Zr3OS (Cmcm) was studied in PBE, where its formation energy equals -1.63 eV per atom.

monoclinic BaN2 (barium diazenide) (C2/c) was studied in r2SCAN+rVV10, where its density equals 5.05 g/cm³.

tetragonal Cr3PtN (P-4m2) was studied in r2SCAN+rVV10, where its volume equals 12.2 Å³ per atom.

CsTaCl6 (C2/c) was studied in r2SCAN+rVV10, where its net magnetic moment equals 0.00 μB per atom.

orthorhombic AgSc3Ru2Te3 (Imm2) was studied in r²SCAN, where its volume equals 21.4 Å³ per atom.

orthorhombic TlFeO2 (Ima2) was studied in a study of an altermagnet's splitting in HSE06 (with r2SCAN+U's k-mesh correction) (remark: from a coarse k-mesh), where its mean altermagnetic splitting in HSE06 equals 0.031 eV.

Within r²SCAN, triclinic NbBe2H9 (P1) is found to have a formation energy of -0.04 eV per atom.

Within r2SCAN+U, monoclinic Sr4Sn3VO12 (P21/c) (remark: the magnetic order is undecided) is found to have a largest atomic moment of 0.74 μB, a magnetisation of 0.00 T and a lead of parallel spins over the best other order of 0.0 meV per magnetic atom.

NaTa2H7 (Cmcm) was studied in PBE, where its density equals 8.02 g/cm³, its energy above competing phases equals -59 meV/atom, its cohesive energy equals 3.48 eV/atom and its states at Fermi level equals 0.19 per eV per atom.

MgNiO2 (P4/mmm) was studied in r2SCAN+U, where its density equals 5.20 g/cm³ and its energy above competing phases equals -7 meV/atom.

monoclinic LiOsO4 (C2/m) was studied in HSE06, where its calculated band gap equals 2.07 eV.

Re2BeSi3 (C222) was studied in r²SCAN, where its formation energy equals -0.37 eV per atom.

orthorhombic Rb2ZrTe3 (Cmcm) was studied in PBE, where its volume equals 43.6 Å³ per atom.

Within r²SCAN, EuRhSb (Pnma) is found to have a formation energy of -0.93 eV per atom.

tetragonal LiCo2F6 (P42nm) was studied in r2SCAN+U, where its formation energy equals -2.47 eV per atom.

hexagonal Zr6FeSn2 (P-62m) was studied in r²SCAN, where its formation energy equals -0.38 eV per atom.

Within PBE, cubic LaRh3 (Pm-3m) is found to have a formation energy of -0.32 eV per atom.

rhombohedral ScAlCO (R-3m) was studied in G0W0 with spin-orbit coupling, where its calculated band gap equals 1.52 eV.

rhombohedral Gd3CNH2 (R3m) was studied in r²SCAN, where its largest atomic moment equals 6.95 μB, its magnetisation equals 2.37 T, its size of the spin polarisation at Fermi level equals 100 % and its lead of parallel spins over the best other order equals 0.5 meV per magnetic atom.

Within r²SCAN, Th3RuPt2Al3 (P-62c) is found to have a net magnetic moment of 0.00 μB per atom.

rhombohedral Yb2O3 (ytterbium sesquioxide) (R-3c) was studied in r2SCAN+rVV10, where its largest atomic moment equals 0.94 μB, its magnetisation equals 0.34 T and its lead of parallel spins over the best other order equals 1 meV per magnetic atom. When Yb2O3 (Ia-3) is measured, the ordered moment is 1.86 μB (for Yb, 1.25 K, site II).

hexagonal LuCoGa (P-62m) was studied in r²SCAN, where its volume equals 16.6 Å³ per atom.

cubic K2UTaO6 (Fm-3m) was studied in r²SCAN, where its net magnetic moment equals 0.00 μB per atom.

hexagonal LaMn2Ni4 (P63/mmc) was studied in r²SCAN, where its formation energy equals -0.18 eV per atom.

hexagonal Y2Ac3Te3 (P63/mcm) was studied in r2SCAN+rVV10, where its volume equals 32.4 Å³ per atom.

Within r²SCAN, LaIn2 (Imma) is found to have a net magnetic moment of 0.13 μB per atom.

Within r2SCAN+U+rVV10, rhombohedral MnPt3O7 (R-3) is found to have a density of 9.18 g/cm³.

hexagonal Lu6Mn2Fe (P-62m) was studied in r²SCAN, where its volume equals 23.7 Å³ per atom.

tetragonal Zr6CoPd2 (I4/mcm) was studied in r²SCAN, where its density equals 7.73 g/cm³, its cohesive energy equals 5.59 eV/atom and its states at Fermi level equals 1.033 per eV per atom.

L12 TaCo3 (Pm-3m) was studied in PBEsol (remark: metallic, and in good metals electrons carry most of the heat), where its electronic thermal conductivity by Wiedemann Franz at 300 K equals 64.00 W/(m K), its Debye mean of the sound speeds equals 3.83 km/s, its highest sound speed in any direction equals 6.43 km/s, its lowest sound speed in any direction equals 2.93 km/s, its acoustic impedance of a polycrystal equals 78.5 MRayl and its least lattice thermal conductivity at 300 K by Cahill's model equals 1.19 W/(m K).

Within PBE, Li2EuTe2 (I4/mmm) is found to have a density of 5.33 g/cm³, an energy above competing phases of 116 meV/atom and a cohesive energy of 3.19 eV/atom.

rhombohedral MgFe2PdO6 (R3) was studied in r2SCAN+U, where its volume equals 10.3 Å³ per atom.